DFT results

DFT (PBEsol) gives the PbTe₂(001) surface (Pnnm) (t_film = 11.8 Å) a conduction band minimum below the vacuum level of 4.22 eV. DFT (LDA) gives the PdCd(110) surface (P4/mmm) (t_film = 10.6 Å) a theoretical bandgap of 0.00 eV. DFT (r2SCAN) predicts that the Pt_Ge defect (site 2 of 3) in calcium metagermanate wollastonite (P-1) (1 of 6 replaced) has an a of 7.197 Å, a cell parameter along the b axis of 7.483 Å, a cell length c of 8.152 Å, a mean dopant–neighbour distance over the 4 closest atoms of 1.928 Å and a volume change per atom of -1.683 %. LC-ωPBE gives KVS₂O₈ (R-3) (remark: doubtful) a theoretical largest gap near EF of 9.333 eV.